DFT results

[HSE06-D3(BJ)//r2SCAN+rVV10] clean InP(001)-2×4 with mixed dimers, neutral B atom on In's site, 2.77 nm² cell (remark: r2SCAN+rVV10 missed its lab check; includes a rearrangement of the surface): segregation energy from the sixth atomic layer to the second atomic layer (a fourfold site next to one cation) (negative if favourable) = -0.29 eV